First-principles data

Mg3LaSc2 in P4/mmm
functional: mBEEF
formation energy: -0.07 eV/atom

rhombohedral W$_5$Al$_2$CN$_2$ in R-3m
functional: r2SCAN+SOC
remark: doubtful: it includes the strain energy of another functional's geometry
formation energy: 0.04 eV/atom

orthorhombic SrPbOSe$_2$ in Pnma
functional: GGA-PBEsol
formation energy: -1.19 eV/atom

monoclinic Ni-Ir-Cu compound Ni$_4$IrCu$_2$ in C2/m
functional: r²SCAN
formation energy: 0.06 eV/atom

TaNbCo6 in Pmm2
functional: OFR2
remark: doubtful: it includes the strain energy of another functional's geometry
formation energy: -0.12 eV/atom

tetragonal barium silver indium silicide Ba$_2$Ag$_4$InSi$_3$ in P-4m2
functional: HSE
formation energy: -0.17 eV/atom

monoclinic tungsten palladium selenide WPd$_2$Se$_6$ in C2/m
functional: r2SCAN+rVV10
formation energy: -0.25 eV/atom

monoclinic tin gallium fluoride SnGaF$_5$ in C2/c
functional: SOGGA
formation energy: -2.43 eV/atom

rhombohedral Rb-K-Cd-Bi compound Rb$_2$K$_2$CdBi$_2$ in R-3m
functional: DFT-LDA
remark: doubtful: it includes the strain energy of another functional's geometry
formation energy: -0.35 eV/atom

orthorhombic yttrium tantalum oxide Y$_3$TaO$_7$ in Cmcm
functional: DFT-LDA
remark: doubtful: it includes the strain energy of another functional's geometry
formation energy: -3.88 eV/atom

monoclinic Fe-Pt-Cu-Ni compound FePtCuNi$_2$ in Pm, ordered Pm structure with 43% unlike-atom pairs
functional: GGA-PBEsol
formation energy: 0.04 eV/atom

monoclinic Fe-Co-Ni compound Fe$_5$Co$_3$Ni$_6$ in Cm
functional: GGA-PBEsol
formation energy: 0.01 eV/atom